DFT results

Co8WNb2Ta (P3m1) / MACE-MPA-0 (machine-learned potential) / shear modulus (Hill average): 75.57 GPa / Young's modulus (Hill average): 203.8 GPa / elastic constant C11: 344.2 GPa / elastic constant C12: 174.2 GPa / elastic constant C13: 167.7 GPa / elastic constant C33: 315.0 GPa
Sc3YSb3Te (Immm), Immm-type order, 42% pairs of dissimilar atoms / DFT (PBEsol) / calculated band gap: 0.00 eV
InNF (C2/m) / optB86b-vdW / hole mass (harmonic mean over directions): 2.001 m_e
Co6VGe (P4/mmm), biaxially strained by -1.5% in the (001) plane, cell otherwise fixed / DFT (r2SCAN) (remark: doubtful) / magnetic moment: 0.68 μB per atom